Simulation summary

* Sr2CoO3Cl in P4/nmm, no. 129, no spin: HISS calculated direct gap Eg,dir 3.576 eV, E − E(FM start) -265.5 meV per Co atom
* thallium hexachlorostannate (Tl2SnCl6) in Fm-3m, no. 225, -0.75% biaxial strain in the (001) plane: PBEsol (remark: doubtful) harmonic mean of the directional hole effective masses 1.388 mₑ